Pd2RhTh in P4/mmm by r²SCAN+rVV10 => formation energy -0.91 eV/atom
AsRuSe in Pc by r²SCAN+rVV10 => formation energy -0.53 eV/atom
Ge5Ir5Ta3V2 in I-4m2 by r2SCAN => formation energy -0.64 eV/atom
Ba3Nb5O14N in P1 by r²SCANh => formation energy -2.99 eV/atom